Calculated properties

Crystal, Case, Theory, Remark, Result
"Ge-substituted AlSb (F-43m, 3.12% Ge occupancy on the Sb site, 5.4×10²⁰ cm⁻³)", "neutral dopant repeated periodically, cell clamped at the dopant-free r2SCAN+rVV10 lattice, SO coupling ignored", TASK on r2SCAN geometries, not checked against measurements, Fermi level position below the valence band maximum of the undoped host at the same hole concentration with a jellium background 0.181 eV
F-43m GaP with [Ge_P] = 1.5×10²¹ cm⁻³ (6.25% of P sites), "neutral dopants in a periodic supercell, undoped r2SCAN lattice parameters, without SOC", HSE06 on r2SCAN geometries, not checked against measurements, "valence band maximum minus Fermi energy for the pristine crystal with an equal number of holes in the rigid-band picture 0.341 eV; electronic density of states at EF from the undoped band structure, held rigid with the same number of valence band holes 7.1e+21 per eV per cm³"